Compound & Symmetry & Case & Method & Density of states within about 0.4 eV of the Fermi level [states/eV per atom] \\
\hline
hexagonal lanthanum scandium germanide (La3Sc2Ge3) & No. 193 & substitutional Hf impurity at the Sc site (Hf_Sc), 1 of 8 replaced & r2SCAN & 1.004 \\